{"compound": "orthorhombic molybdenum nitride (MoN)", "space_group": "Pnma", "system": "hydrogen hopping between interstitial positions", "method": "r2SCAN", "remark": "not checked against measurements", "migration barrier for diffusion within the (100) plane (without zero-point energy) [eV]": 0.57, "migration barrier for diffusion within the (100) plane (with zero-point energy) [eV]": 0.60}